First-principles data

With DFT-PBEsol, we obtain for randomly placed Ti atoms on Al sites in Al3Ti [I4/mmm] (D022 structure, 12.0 per 100 lattice sites, or 16% of the Al sites) a closest Ti···Ti contact of 2.69 Å, a closest Ti···Al contact of 2.66 Å and a closest Al···Al contact of 2.67 Å.